First-principles data

Q: What does r2SCAN molecular dynamics give for the recoil ejection of HfF3 from the surface of fluorinated monoclinic HfO2(001), with 7.6 bridging F per nm², then modified (added HF: 0.9 per nm²) (kick along the outward normal to the group HfF3 as a whole with ligands that it shared with its neighbours, which has 4 Hf-O and 2 F-Hf bonds to the surface and whose Hf lies 1.74 Å below the highest atom, 1.06 nm² cell at 0 K, one trajectory after a recoil of 11.89 eV) (remark: may be off, as the trajectory didn't conserve energy well)?
A: The ΔE_pot at 218.21 fs is 9.03 eV, the ΔE_pot at 300.71 fs is 9.36 eV and the ΔE_pot at 419.23 fs is 8.00 eV.

Q: What does r2SCAN molecular dynamics give for the recoil ejection of H from the surface of H-passivated Si(111) (one H per top Si) with 3.5 per nm² of supplementary H (1.15 nm² slab at 0 K, outermost H with 1 bond to substrate Si, launched at 4.112 eV along the outward normal, single run)?
A: The ΔE_pot at 1.98 fs is 0.81 eV, the ΔE_pot at 4.35 fs is 2.10 eV, the ΔE_pot at 7.54 fs is 2.99 eV, the ΔE_pot at 11.76 fs is 3.39 eV and the ΔE_pot at 18.93 fs is 3.65 eV.

Task: estimate the r2SCAN molecular dynamics result for one impact of a neutral 25 eV Ar atom on amorphous SiO2 with 4.1 Si-CH3 per nm² (incident along the normal, on a line that passes 0.98 Å from H 1.2 Å above the top and 1.54 Å from H 1.4 Å above the top, slab at 0 K, depths below the host's highest atom, negative above it) (remark: the total energy wasn't well conserved; one trajectory, not a mean; a learned potential made the glass).
Answer: ΔE_pot at 45.2 fs 9.48 eV, ΔE_pot at 47.5 fs 10.72 eV, ΔE_pot at 124 fs 10.79 eV, ΔE_pot at 255.5 fs 9.83 eV, ΔE_pot at 389.3 fs 7.85 eV and ΔE_pot at 567.9 fs 5.10 eV